DFT (r2SCAN) predicts that a Zn atom (with a share of the trapped electrons; neighbours O at 1.90 and 1.94 Å; nearest metal In at 2.61 Å; 2.83 Å from the defect) at an O vacancy holding one H (charge -1; as H on metal; the missing O was bonded to 1 Ga and 2 Zn; nearest metals Ga at 1.6 Å, Zn at 2.4 Å, Zn at 2.8 Å, Zn at 3.3 Å and Ga at 3.3 Å) in a-InGaZnO$_4$ (low density, 5.53 g/cc) (remark: such values missed their lab check; a learned potential made the glass; metals trap two of the electrons, and in HSE06 such forms are almost never as stable as charge +1) has a zinc-67 quadrupolar coupling C_Q of 44.6 MHz and an asymmetry parameter of the nuclear quadrupole interaction of 0.39.